Simulation summary

HSE06 on r²SCAN geometries run on La-doped InGaZnO4 (R3m, 11.1% of Zn sites substituted, 1.4×10²¹ cm⁻³), crystal with Ga and Zn in separate layers, periodic array of neutral dopants, at the undoped r2SCAN lattice, no spin-orbit coupling (remark: not checked against measurements) finished: Fermi level above the conduction band edge (undoped host with as many electrons in jellium) = 1.374 eV
LAK on r²SCAN geometries run on Zr_Ga-substituted α-Ga2O3 (R-3c) at an Zr fraction of 1.56% on the Ga site, 6.5×10²⁰ cm⁻³, periodic array of neutral dopants, at the undoped r2SCAN lattice, no spin-orbit coupling (remark: not checked against measurements) finished: Fermi level above the conduction band edge (undoped host with as many electrons in jellium) = 0.865 eV
TASK on r²SCAN geometries run on Si-substituted InAlP2 (P-4m2, 6.25% of In atoms replaced, dopant density 6.8×10²⁰ cm⁻³), ordered alloy, periodic array of neutral dopants, at the undoped r2SCAN lattice, no spin-orbit coupling (remark: not checked against measurements; the sampled k-points may miss some valleys) finished: Fermi level above the conduction band edge (undoped host with as many electrons in jellium) = 0.170 eV
TASK on r²SCAN geometries run on W_Zn-doped Zn2SnO4 (P4122) at 12.5% site fraction, 3.1×10²¹ W/cm³, periodic array of neutral dopants, site beside 6 O, at the undoped r2SCAN lattice, site symmetry 2, no spin-orbit coupling (remark: not checked against measurements) finished: Fermi level above the conduction band edge (undoped host with as many electrons in jellium) = 1.843 eV
r2SCAN run on wurtzite CdS (P63mc) with Al on 6.25% of the Cd sites (1.2×10²¹ cm⁻³), periodic array of neutral dopants, at the undoped r2SCAN+rVV10 lattice, no spin-orbit coupling (remark: not checked against measurements; the Fermi level is uncertain) finished: Fermi level above the conduction band edge = 1.318 eV
TASK on r²SCAN geometries run on Te-doped InAlP2 (P4̅m2), 3.12% Te_P, 6.8×10²⁰ cm⁻³, ordered alloy, periodic array of neutral dopants, at the undoped r2SCAN lattice, no spin-orbit coupling (remark: not checked against measurements; the sampled k-points may miss some valleys) finished: Fermi level above the conduction band edge (undoped host with as many electrons in jellium) = 0.170 eV
HSE06 on r²SCAN geometries run on In2O3 (Ia-3) with Br on 4.17% of the O sites (1.9×10²¹ cm⁻³), periodic array of neutral dopants, at the undoped r2SCAN lattice, no spin-orbit coupling (remark: not checked against measurements) finished: Fermi level above the conduction band edge = 1.760 eV
TASK on r²SCAN geometries run on Nb_Mg-doped MgZnO2 (Pmc2_1, 3.12% of Mg sites, 6.6×10^20 cm^-3), ordered alloy, periodic array of neutral dopants, at the undoped r2SCAN lattice, no spin-orbit coupling (remark: not checked against measurements) finished: Fermi level above the conduction band edge = 0.679 eV
r2SCAN run on S-doped InAlP2 (P4̅m2), 1.56% S_P, 3.4×10²⁰ cm⁻³, ordered alloy, periodic array of neutral dopants, at the undoped r2SCAN lattice, no spin-orbit coupling (remark: not checked against measurements; the sampled k-points may miss some valleys) finished: Fermi level above the conduction band edge (undoped host with as many electrons in jellium) = 0.182 eV
LAK on r²SCAN geometries run on In2O3 (Ia-3) with Nb on 1.56% of the In sites (4.8×10²⁰ cm⁻³), periodic array of neutral dopants, site beside 6 O, at the undoped r2SCAN lattice, site symmetry 2, no spin-orbit coupling (remark: not checked against measurements) finished: Fermi level above the conduction band edge (undoped host with as many electrons in rigid bands) = 1.172 eV, density of states at the Fermi level (undoped host with as many electrons in rigid bands) = 1.6e+21 per eV per cm³
LAK on r²SCAN geometries run on InGaZnO4 (R3m) with Sc on 6.25% of the Zn sites (7.7×10²⁰ cm⁻³), crystal with Ga and Zn in separate layers, periodic array of neutral dopants, at the undoped r2SCAN lattice, no spin-orbit coupling (remark: not checked against measurements) finished: Fermi level above the conduction band edge (undoped host with as many electrons in rigid bands) = 0.971 eV, density of states at the Fermi level (undoped host with as many electrons in rigid bands) = 1.5e+21 per eV per cm³
LAK on r²SCAN geometries run on cubic BN (F-43m) with Sn on 3.12% of the B sites (2.7×10²¹ cm⁻³), periodic array of neutral dopants, at the undoped r2SCAN lattice, no spin-orbit coupling (remark: not checked against measurements) finished: Fermi level above the conduction band edge (undoped host with as many electrons in jellium) = 0.725 eV
TASK on r²SCAN geometries run on hexagonal wurtzite CdSe (P6₃mc) containing 4.9×10²⁰ In per cm³ on Cd sites, 2.78% of them, periodic array of neutral dopants, at the undoped r2SCAN+rVV10 lattice, no spin-orbit coupling (remark: not checked against measurements) finished: Fermi level above the conduction band edge (undoped host with as many electrons in rigid bands) = 0.955 eV, density of states at the Fermi level (undoped host with as many electrons in rigid bands) = 1.1e+21 per eV per cm³
LAK on r²SCAN geometries run on F-43m InAs host with lead incorporated at 1.56% of the indium lattice positions (2.8×10²⁰ cm⁻³), periodic array of neutral dopants, at the undoped r2SCAN+rVV10 lattice, no spin-orbit coupling (remark: not checked against measurements; the band is ill-defined, so it's taken as rigid; dopant states pin the Fermi level, so the carrier count is an estimate) finished: Fermi level above the conduction band edge = 0.564 eV
r2SCAN run on BAs (F-43m) with Sn on 6.25% of the B sites (2.3×10²¹ cm⁻³), periodic array of neutral dopants, at the undoped r2SCAN lattice, no spin-orbit coupling (remark: not checked against measurements) finished: Fermi level above the conduction band edge (undoped host with as many electrons in jellium) = 0.442 eV
r2SCAN run on α-Ga2O3 (R-3c) with Ge on 1.56% of the Ga sites (6.5×10²⁰ cm⁻³), periodic array of neutral dopants, at the undoped r2SCAN lattice, no spin-orbit coupling (remark: not checked against measurements) finished: Fermi level above the conduction band edge = 0.879 eV
LAK on r²SCAN geometries run on niobium-doped P6₃mc ZnO with 1.39% substitution on the zinc sublattice (5.9×10²⁰ dopant atoms/cm³), periodic array of neutral dopants, at the undoped r2SCAN lattice, site symmetry m, no spin-orbit coupling (remark: not checked against measurements; another form is close in energy, and other methods may prefer it) finished: Fermi level above the conduction band edge = 1.164 eV
LAK on r²SCAN geometries run on silicon-doped P6₃mc InN with 2.78% substitution on the indium sublattice (8.9×10²⁰ dopant atoms/cm³), periodic array of neutral dopants, at the undoped r2SCAN lattice, no spin-orbit coupling (remark: not checked against measurements) finished: Fermi level above the conduction band edge (undoped host with as many electrons in rigid bands) = 1.516 eV, density of states at the Fermi level (undoped host with as many electrons in rigid bands) = 1.6e+21 per eV per cm³
LAK on r²SCAN geometries run on F-43m phase of BP with C-for-B substitution at 6.25% of the B positions (doping level 2.7×10²¹ cm⁻³), periodic array of neutral dopants, at the undoped r2SCAN lattice, no spin-orbit coupling (remark: not checked against measurements) finished: Fermi level above the conduction band edge (undoped host with as many electrons in jellium) = 0.462 eV
r2SCAN run on Si-substituted InAlP2 (P-4m2, 3.12% of In atoms replaced, dopant density 3.4×10²⁰ cm⁻³), ordered alloy, periodic array of neutral dopants, at the undoped r2SCAN lattice, no spin-orbit coupling (remark: not checked against measurements; the sampled k-points may miss some valleys) finished: Fermi level above the conduction band edge = 0.155 eV
TASK on r²SCAN geometries run on ZnO (hexagonal, P63mc) with 6.25% V occupancy on the Zn site (2.6×10²¹ cm⁻³), periodic array of neutral dopants, at the undoped r2SCAN lattice, no spin-orbit coupling (remark: not checked against measurements; dopant states pin the Fermi level, so the carrier count is an estimate) finished: Fermi level above the conduction band edge (undoped host with as many electrons in rigid bands) = 1.475 eV, density of states at the Fermi level (undoped host with as many electrons in rigid bands) = 2.7e+21 per eV per cm³
HSE06 on r²SCAN geometries run on 3C-SiC (F-43m) with Se on 3.12% of the Si sites (1.5×10²¹ cm⁻³), periodic array of neutral dopants, at the undoped r2SCAN lattice, site symmetry -43m, no spin-orbit coupling (remark: not checked against measurements; another form is close in energy, and other methods may prefer it; the Fermi level is uncertain) finished: Fermi level above the conduction band edge = 0.898 eV
LAK on r²SCAN geometries run on F-43m InSb host with selenium incorporated at 1.56% of the antimony lattice positions (2.3×10²⁰ cm⁻³), periodic array of neutral dopants, at the undoped r2SCAN+rVV10 lattice, no spin-orbit coupling (remark: not checked against measurements; the sampled k-points may miss some valleys) finished: Fermi level above the conduction band edge (undoped host with as many electrons in jellium) = 0.762 eV
TASK on r²SCAN geometries run on MgZnO2 (Pmc21) with Cl on 6.25% of the O sites (2.6×10²¹ cm⁻³), ordered alloy, periodic array of neutral dopants, site beside 2 Mg and 2 Zn, at the undoped r2SCAN lattice, site symmetry m, no spin-orbit coupling (remark: not checked against measurements; another form is close in energy, and other methods may prefer it) finished: Fermi level above the conduction band edge = 1.463 eV